{"formula": "ScRu2Sb (2 1 0) surface", "sg": "Fm-3m, #225", "xc": "r²SCAN+rVV10", "vacuum work function [eV]": 3.82}